Simulation summary

Crystal & Space group & System & Functional & Remark & top zone-centre optical mode [cm⁻¹] \\
\hline
Al4P2AsSb & Pmm2, orthorhombic & [010] axis strained uniaxially by -2% & DFT-PBEsol & without LO-TO splitting & 409 \\
Ga4TeSeS2 & P3m1, trigonal & (0001)-plane biaxial strain: +1.5% & rVV10 & without LO-TO splitting & 292 \\